BaNiC (space group #62) by r2SCAN → calculated band-gap energy 0.00 eV